Simulation summary

InGaZnO4 with an amorphous structure, In atom (with a share of the trapped electrons; neighbours O at 2.15, 2.16, 2.19 and 2.20 Å; nearest metal Ga at 2.92 Å; 4.7 Å from the defect) at an O vacancy holding one H (charge -1; as H on metal; the missing O was bonded to 2 Ga and 1 Zn; nearest metals Ga at 1.9 Å, Zn at 2.5 Å, Ga at 2.9 Å, Ga at 3.1 Å and In at 3.6 Å); HSE06 ΔSCF on r²SCAN geometries (remark: not checked against measurements; a learned potential made the glass; metals trap two of the electrons, and in HSE06 such forms are almost never as stable as charge +1; includes a lasting rearrangement of the glass; without the cell's charged background, about 0.2 eV higher per unit of positive charge); In 3d XPS binding energy shift vs. the mean over In atoms in the defect-free film: -0.22 eV